Compound; System; Functional; Remark; Energy of the unreacted molecule adjacent to the bond vs. the isolated molecule and guest-free glass [eV]
Si₃N₄ (amorphous); reaction Si-N + HF → Si-F + H-N of one molecule with one Si-N bond, single reaction site picked for a low TS: breaking bond 1.66 Å, first shell of attacked Si 4 N, first shell of leaving N 3 Si, angles to the bond at leaving atom 113° and 121°; rev-vdW-DF2 on r2SCAN+rVV10 geometries; "not checked against measurements; a learned potential made the glass"; -0.51
amorphous SiC:H with a hydrogen content of 42 at.% (simulation cell Si₄₀C₄₄H₆₀); reaction Si-CH3 + H2 → Si-H + CH4 of one molecule with one Si-CH3 bond, single typical site, bond length 1.86 Å, first shell of target Si: 4 C, of leaving C: 3 H and 1 Si, angles to the bond at C: 107°, 113°, 114°; r2SCAN+rVV10; "not checked against measurements; the glass is a bond-switching model"; -0.03
amorphous SiOCN with 11 at.% H (Si₄₀O₄₀N₁₈C₁₀H₁₄ model); reaction Si-O + H2O → Si-OH + H-O of one molecule with one Si-O bond, one bond selected for low ETS, r = 1.68 Å, θ(Si–O–Si) = 133°, nearest neighbors of attacked Si: 2 O and 2 C, of leaving O: 2 Si; rev-vdW-DF2 on r2SCAN+rVV10 geometries; "not checked against measurements; the glass is a bond-switching model"; -0.18
hydrogenated amorphous silicon nitride (SiN:H) with 20% H (modelled as Si44N62H26); reaction Si-N + H2O → Si-OH + H-N of one molecule with one Si-N bond, at one 1.71 Å bond picked as typical, with the attacked Si bonded to 4 N, and the leaving N to 3 Si at angles of 111° and 131° to the bond; r2SCAN+rVV10; "not checked against measurements; the glass is a bond-switching model"; 0.41
porous organosilicate glass (SiCOH) with two methyl groups to three Si (modelled as Si27C18O45H54); reaction Si-CH3 + H2 → Si-H + CH4 of one molecule with one Si-CH3 bond, at one 1.83 Å bond picked for a low product, with the attacked Si bonded to 3 O and 1 C, and the leaving C to 3 H and 1 Si at angles of 110°, 110° and 111° to the bond; PBE0-D3(BJ) on r2SCAN+rVV10 geometries; "not checked against measurements; the glass is a bond-switching model"; 0.27
borophosphosilicate glass with a 3:2:14 molar ratio of boron to phosphorus to silicon (model composition Si₂₈B₆P₄O₇₅); reaction Si-O + NH3 → Si-NH2 + H-O of one molecule with one Si-O bond, for one representative 1.61 Å Si–O bond, attacked Si coordinated by 4 O, leaving O by 2 Si, Si–O–Si angle 139°; r2SCAN on r2SCAN+rVV10 geometries; "not checked against measurements; the glass is a bond-switching model"; -0.27
Si₅₂N₅₆H₁₆ model of Si-rich a-SiN:H with 13% hydrogen content; reaction Si-H + HF → Si-F + H2 of one molecule with one Si-H bond, at one 1.48 Å bond picked as typical, with the attacked Si bonded to 1 H, 2 N and 1 Si, and the leaving H to 1 Si; r2SCAN+rVV10; "not checked against measurements; the glass is a bond-switching model"; -0.80
GeS₂ (amorphous); reaction S-S + HF → S-F + H-S of one molecule with one S-S bond, at one 2.06 Å bond picked for a low transition state, with the attacked S bonded to 2 S, and the leaving S to 1 S and 1 Ge at an angle of 96° to the bond; rev-vdW-DF2 on r2SCAN+rVV10 geometries; "not checked against measurements; a learned potential made the glass"; -0.29
AlN (amorphous); reaction Al-N + H2 → Al-H + H-N of one molecule with one Al-N bond, reaction at one typical 1.9 Å bond, where the attacked Al has 4 N ligands and the departing N binds 4 Al at 112°, 116° and 121° to that bond; PBE0-D3(BJ) on r2SCAN+rVV10 geometries; "not checked against measurements; a learned potential made the glass; the search is unsure in glasses with a metal"; 0.98
CaMgSi₂O₆ (amorphous); reaction Si-O + H2O → Si-OH + H-O of one molecule with one Si-O bond, scission of one typical 1.68 Å bond, first shell of attacked Si: 4 O, of departing O: 2 Si + 1 Ca, O-centered angles involving this bond 89° and 124°; r2SCAN on r2SCAN+rVV10 geometries; "not checked against measurements; a learned potential made the glass; other bonds change too; the search is unsure in glasses with a metal; includes a lasting rearrangement of the glass"; 0.65
hydrogenated amorphous silicon carbonitride (a-SiCN:H, 39 at.% H, Si₃₆N₂₂C₂₈H₅₄ cell); reaction Si-H + CH3OH → Si-OCH3 + H2 of one molecule with one Si-H bond, one site selected as typical, initial bond length 1.49 Å, attacked Si linked to 2 H and 2 C, leaving-group H to 1 Si; r2SCAN on r2SCAN+rVV10 geometries; "not checked against measurements; the glass is a bond-switching model"; -0.22
amorphous Al2O3; reaction Al-O + H2 → Al-H + H-O of one molecule with one Al-O bond, at one 1.83 Å bond picked as typical, with the attacked Al bonded to 5 O, and the leaving O to 3 Al at angles of 98° and 107° to the bond; PBE0-D3(BJ) on r2SCAN+rVV10 geometries; "not checked against measurements; a learned potential made the glass; the search is unsure in glasses with a metal"; 1.04
MgAl₂O₄ (amorphous); reaction Mg-O + H2O → Mg-OH + H-O of one molecule with one Mg-O bond, one scissile bond of 2.27 Å picked for a low-energy TS, attacked Mg centre bearing 5 O, departing O bearing 2 Al and 2 Mg at 86°, 89° and 127° to the scissile bond; PBE0-D3(BJ) on r2SCAN+rVV10 geometries; "not checked against measurements; a learned potential made the glass; other bonds change too; the search is unsure in glasses with a metal"; -0.21
amorphous SiBCN with 8 at.% H (Si₂₈B₂₄N₅₄C₈H₁₀ model); reaction B-N + NH3 → B-NH2 + H-N of one molecule with one B-N bond, at one representative 1.45 Å bond, attacked B coordinated to 2 N and 1 C, leaving N coordinated to 1 B and 2 Si at 104° and 116° to that bond; r2SCAN+rVV10; "not checked against measurements; the glass is a bond-switching model; other bonds change too; this glass's gap and easiest reactions may be those of defects"; -1.31
hydrogenated amorphous silicon carbonitride (a-SiCN:H, 21 at.% H, Si₄₆N₃₂C₂₆H₂₈ cell); reaction Si-C + H2O → Si-OH + H-C of one molecule with one Si-C bond, scission of one 1.92 Å bond chosen for its low-lying transition state, with 2 N and 2 C around the attacked silicon and 1 H and 3 Si around the leaving carbon, whose other bonds lie 84°, 111° and 113° from it; r2SCAN+rVV10; "not checked against measurements; the glass is a bond-switching model; this glass's gap and easiest reactions may be those of defects; counted from a lower form of the glass"; -0.03
organosilicate glass (SiCOH) with one methyl group to three Si (modelled as Si30C10O55H30); reaction Si-O + HCl → Si-Cl + H-O of one molecule with one Si-O bond, at one 1.63 Å bond picked for a low product, with the attacked Si bonded to 3 O and 1 C, and the leaving O to 2 Si at an angle of 151° to the bond; r2SCAN on r2SCAN+rVV10 geometries; "not checked against measurements; the glass is a bond-switching model"; 0.14
amorphous SiO₂ containing one OH for every six silicon atoms (simulated as Si₃₆O₇₅H₆); reaction Si-OH + HF → Si-F + H2O of one molecule with one Si-OH bond, at one 1.62 Å bond selected for a low transition-state energy, attacked Si coordinated by 4 O, leaving O by 1 H and 1 Si, Si–O–H angle 122°; rev-vdW-DF2 on r2SCAN+rVV10 geometries; "not checked against measurements; the glass is a bond-switching model; counted from a lower form of the glass"; -0.44
amorphous Zn2SiO4; reaction Si-O + HF → Si-F + H-O of one molecule with one Si-O bond, at one 1.63 Å bond picked as typical, with the attacked Si bonded to 4 O, and the leaving O to 1 Si and 2 Zn at angles of 122° and 129° to the bond; r2SCAN+rVV10; "not checked against measurements; a learned potential made the glass; other bonds change too; the search is unsure in glasses with a metal; the molecule is no longer intact at the start"; 1.15
amorphous Sc2O3; reaction Sc-O + H2O → Sc-OH + H-O of one molecule with one Sc-O bond, at one 2.31 Å bond picked as typical, with the attacked Sc bonded to 7 O, and the leaving O to 4 Sc at angles of 90°, 100° and 132° to the bond; r2SCAN+rVV10; "not checked against measurements; a learned potential made the glass; other bonds change too; the search is unsure in glasses with a metal"; 0.80
Zr₂Al₂O₇ (amorphous); reaction Al-O + NH3 → Al-NH2 + H-O of one molecule with one Al-O bond, at one 1.83 Å bond between the attacked Al (bonded to 5 O) and the leaving O (bonded to 2 Al and 1 Zr, at 111° and 127° to the bond), selected for its low transition state; r2SCAN+rVV10; "not checked against measurements; a learned potential made the glass; the search is unsure in glasses with a metal"; -0.33
carbon-bridged OSG (SiCOH) with bridging CH₂:O = 1:3 (model Si₃₂C₁₆O₄₈H₃₂); reaction Si-C + H2O → Si-OH + H-C of one molecule with one Si-C bond, for one 1.87 Å Si–C bond selected for low product energy, attacked Si coordinated by 2 O and 2 C, leaving C by 2 H and 2 Si, at 107°, 111° and 116° to the breaking bond; PBE0-D3(BJ) on r2SCAN+rVV10 geometries; "not checked against measurements; the glass is a bond-switching model"; -0.48
amorphous GeO2; reaction Ge-O + H2 → Ge-H + H-O of one molecule with one Ge-O bond, at one 1.76 Å bond picked as typical, with the attacked Ge bonded to 4 O, and the leaving O to 2 Ge at an angle of 126° to the bond; r2SCAN on r2SCAN+rVV10 geometries; "not checked against measurements; a learned potential made the glass"; 0.02
amorphous Si-O-C network in which 9% of the atoms are C and none are H (model stoichiometry Si₄₂C₁₀O₆₄); reaction Si-O + HF → Si-F + H-O of one molecule with one Si-O bond, one site chosen for a low-lying TS, d(Si–O) = 1.67 Å, ∠Si–O–Si = 133°, 4 O on the attacked Si, 2 Si on the leaving O; rev-vdW-DF2 on r2SCAN+rVV10 geometries; "not checked against measurements; the glass is a bond-switching model"; -0.50
amorphous TiO2; reaction Ti-O + H2 → Ti-H + H-O of one molecule with one Ti-O bond, at one 1.83 Å bond picked for a low transition state, with the attacked Ti bonded to 6 O, and the leaving O to 2 Ti at an angle of 146° to the bond; r2SCAN+rVV10; "not checked against measurements; a learned potential made the glass; the search is unsure in glasses with a metal"; 0.30